Simulation summary

formula	case	theory	remark	log10 of the ratio of the uptake rate on Cu(111) to that on SiO$_{2}$ at 150 °C	log10 of the ratio of the uptake rate on Cu(111) to that on SiO$_{2}$ at 250 °C
clean (111) surface of copper in comparison with amorphous SiO$_{2}$ bearing 4.1 OH per square nanometer	initial uptake of Hf(NO3)4 after the inhibitor (dimethylamino)trimethylsilane (100 Pa; a full layer wherever it stays), precursor at 10 Pa	transition-state theory on r²SCAN+rVV10 (no better than guessing on published processes)	this method missed its lab check on sticking probabilities; first steps on ideal surfaces, not a film's selectivity; one patch of a glass that a learned potential made; the slab has a lower form; this approach missed its lab check on selectivity; uptake on Cu(111) may be too high; uptake on SiO2 may be too high	21.2	18.4